When Ba2TiS4 [#62] is calculated with HSE06, the computed VBM–CBM gap is 2.98 eV.
We ran HSE06 on thorium selenite [#14] and found that its computed VBM–CBM gap is 5.57 eV.
We ran r2SCAN on Zr3Mn8Zn [#156] and found that its bulk modulus K is 77 GPa.
When Ti2WPd [#225] is calculated with r2SCAN, the shear modulus of elasticity is 83 GPa and the E-modulus is 218 GPa.
When Ba6In7O16 [#220] is calculated with r2SCAN, the formation energy from the elements is -2.18 eV/atom.
When the WMo3 (311) surface [#225] is calculated with LDA, the work function φ is 4.24 eV.
We ran r2SCAN on Mn2ScO6 [P-31m] and found that its V/N is 10.2 Å³ per atom.
We ran r2SCAN on niobium germanium carbide MAX phase (non-spin-polarized) and found that its V/N is 14.3 Å³ per atom.